Fe6Co, slab cut parallel to the (11-20) plane, ~10 Å slab cut parallel to the {321} planes of the cubic parent structure by r²SCAN -> net magnetization 2.63 μB/atom
Y2FeAl2Ga4 [I4/mmm, tetragonal] by DFT-LDA -> net magnetization 0.12 μB/atom
Fe2ZnAl [I-4m2, tetragonal] by DFT-LDA -> net magnetization 1.02 μB/atom
Sn2MnTe4 [C2/m, monoclinic] by HSEsol -> net magnetization 0.56 μB/atom
TaCo2Ni(100) slab [I-4m2, tetragonal], 9.0 Å slab by vdW-DF-cx -> net magnetization 0.32 μB/atom
Cu4ZnCoPb2Se8 [Amm2, orthorhombic] by optB88-vdW -> net magnetization 0.09 μB/atom
Mn5Fe2Ni3(110) slab [Cmmm, orthorhombic], 9.3 Å slab by r²SCAN (remark: doubtful: this method may have relaxed the cell to another structure than the given one) -> net magnetization 2.69 μB/atom
MnAl [I41/amd], (101) surface, 6.6 Å film by PBEsol+SOC -> net magnetization 1.48 μB/atom
cotunnite-type MnF2(010) slab, 10.5 Å slab by GGA-PBEsol (remark: not the ground state) -> net magnetization 1.67 μB/atom
FePdP [P4/nmm], (100) surface, 7.2 Å film by HSE -> net magnetization 0.92 μB/atom
URu2Si2 [I4/mmm] by DFT-LDA (remark: not the ground state) -> net magnetization 0.26 μB/atom
FeRh2Al3(110) slab [P4/mmm, tetragonal], 6.2 Å slab by GGA-PBEsol -> net magnetization 0.32 μB/atom
Fe2Ni [Cmcm, orthorhombic] by GGA-PBEsol -> net magnetization 1.82 μB/atom
MgMnAu2 [Fm-3m], (110) surface, 4.5 Å film by r²SCAN+rVV10 -> net magnetization 1.13 μB/atom
Ti2Pd2Sn(0001) slab [R-3m, rhombohedral], 14.2 Å slab by r²SCAN -> net magnetization 0.26 μB/atom
MnFe3Ni2 [C2/m], (001) surface, 5.2 Å film by r²SCAN -> net magnetization 2.37 μB/atom
ZrMnP(010) slab [Pnma, orthorhombic], 7.2 Å slab by HSE -> net magnetization 0.93 μB/atom
IrCoGa2(110) slab [P4/mmm, tetragonal], 8.3 Å slab by HSE -> net magnetization 0.42 μB/atom
FeIrGa [P-62m, hexagonal] by optPBE-vdW -> net magnetization 0.98 μB/atom
Fe3Co2(110) slab [P4/mmm, tetragonal], 5.9 Å slab by r²SCAN -> net magnetization 2.46 μB/atom
Fe2Pt3Ni4 [C2/m, monoclinic] by HSE12 (remark: doubtful: the cell isn't fully relaxed) -> net magnetization 1.35 μB/atom
CoPd2Al3(110) slab [P4/mmm, tetragonal], 6.2 Å slab by GGA-PBEsol -> net magnetization 0.05 μB/atom
HfMn4As2 [P42/mnm], (100) surface, 10.4 Å film by rev-vdW-DF2 (remark: doubtful) -> net magnetization 0.39 μB/atom
MgVO3 [Cmcm, orthorhombic] by DD-PBE0 -> net magnetization 0.20 μB/atom
MoCo2Pt, slab cut parallel to the (100) plane, roughly 7 Å in thickness, outermost Co sites occupied by Ir by TM -> net magnetization 0.34 μB/atom
Pt8Pd, slab cut parallel to the (110) plane, approx. thickness: 12 Å, orientation: {100} (parent cubic basis), substitution: Ni for outermost Pt by GGA-PBEsol -> net magnetization 0.50 μB/atom
TiV2Mn(100) slab [Immm, orthorhombic], 8.8 Å slab by GGA-PBEsol -> net magnetization 0.30 μB/atom
Rh3Ni [I4/mmm], (100) surface, 3.7 Å film by GGA-PBEsol (remark: doubtful) -> net magnetization 0.38 μB/atom
Rb4IrO4 [I4/m, tetragonal] by DFT-LDA (remark: not the ground state) -> net magnetization 0.33 μB/atom
LaCo2SiP [I4mm], (100) surface, 7.9 Å film by GGA-PBEsol -> net magnetization 0.00 μB/atom
Mn2Hf3S8 [C2/m, monoclinic] by r²SCAN -> net magnetization 0.77 μB/atom
TaNb2Mn3(110) slab [P4/mmm, tetragonal], 6.4 Å slab by AM05 -> net magnetization 0.48 μB/atom